DFT results

Within r2SCAN, a neutral Mn-on-Zn antisite defect (Mn_Zn) in ZnMn3O7 (R-3, #148) (44-atom supercell) (remark: not the ground state) is found to have an average outward breathing displacement of the defect's nearest neighbours of 0.025 Å and a maximum host-atom displacement of 0.066 Å.

As replacing Bi (As_Bi) (site 2 of 4) in GeBi4S7 (Cm, #8) (site fraction 1/12) was studied in r2SCAN+rVV10, where its cell parameter a equals 13.06 Å, its unit-cell edge length b equals 3.955 Å, its c-axis lattice parameter equals 11.84 Å, its average distance from the dopant site to its 6 nearest neighbors equals 2.744 Å and its relative change in volume per atom equals -0.495 %.